DFT results

Within r²SCAN+rVV10, Cr3TeI7 [P3m1] is found to have a theoretical density of 5.46 g/cm³, a ΔE vs. competing phases of 14 meV atom⁻¹ and a cohesive energy of 2.78 eV/atom.
Within r²SCAN, Pb<sub>2</sub>TeO<sub>6</sub> [#149] is found to have a theoretical density of 7.65 g/cm³, a ΔE vs. competing phases of -7 meV atom⁻¹ and a cohesive energy of 3.90 eV/atom.
barium gold bromide (BaAuBr) [#62] was studied in r²SCAN+rVV10, where its theoretical density equals 7.60 g/cm³, its ΔE vs. competing phases equals 213 meV atom⁻¹ and its cohesive energy equals 3.96 eV/atom.
La2MgFeO6 [P21/c] was studied in r²SCAN+U, where its theoretical density equals 6.28 g/cm³ and its ΔE vs. competing phases equals 14 meV atom⁻¹.